rev-vdW-DF2 predicts that Sc3TeS2 [P-3m1, #164] has a formation energy of -1.5 eV per atom.
hybrid DFT (HSE06) gives SrPd5Ga2 [Immm] (-1.2% biaxial strain in the (100) plane) a volume of 18 Å³ per atom.
TASK gives YNi2TaO6 [R3] a theoretical smallest direct gap of 2.218 eV.
HSE06+D3(BJ) predicts that SrBi2O4 [C2/m, #12] (at 2 GPa) has a theoretical band gap of 3.5 eV.
MACE-MPA-0 (machine-learned potential) predicts that Ge7S5SeTe [R3m, #160] (remark: without LO-TO splitting) has a highest zone-center phonon of 262 cm⁻¹.
r2SCAN+SOC gives PuGa [P4/mmm, #123] (remark: not the ground state) a density of states within about 0.2 eV of the Fermi level of 1.395 states/eV per atom, a largest spin moment on one atom of 5.272 μB and a largest orbital moment on one atom, in size of 1.563 μB.
DFT (LDA) predicts that NbAl8 [I4/mmm] has a density of states within about 0.2 eV of the Fermi level of 0.589 states/eV per atom.
DFT (r2SCAN) predicts that LaRh2O6 [P-31m] (+1.2% biaxial strain in the (10-10) plane) has a volume of 13 Å³ per atom.
MACE-MPA-0 (machine-learned potential) gives Co2CuAl4 [R-3m, #166] a shear modulus (Hill average) of 67.93 GPa, a Young's modulus (Hill average) of 175.8 GPa, an elastic constant C11 of 254.6 GPa, an elastic constant C12 of 100.6 GPa, an elastic constant C13 of 81.62 GPa and an elastic constant C33 of 247.0 GPa.
PET-OMAD-S (machine-learned potential) predicts that BaRh3Pb2 [P6/mmm] has a formation energy of -0.2 eV per atom.
N12 gives Na2SnBrI3 [I4mm, #107] (at 6 GPa) (remark: doubtful: the k-mesh, or the interpolation on it, may be too coarse) a hole mass (harmonic mean over directions) of 0.141 m_e.
DFT (r2SCAN) predicts that Cr3FeAl4 [P4/mmm] (remark: not the ground state) has a density of states within about 0.2 eV of the Fermi level of 0.501 states/eV per atom, a spin polarisation near the Fermi level of -63.22 % and a largest spin moment on one atom of 2.549 μB.